PbTiO3 (Pm-3m, cubic), cell parameters taken from PbHfO3 by DFT-HSE06 => theoretical band gap Eg 2.83 eV
GaAl2B2N5 (Cm, monoclinic), uniaxial strain ε = +1% along [001] by DFT-PBEsol => strain energy Es 0.873 meV per atom, uniaxial normal stress (compression negative) 3.406 GPa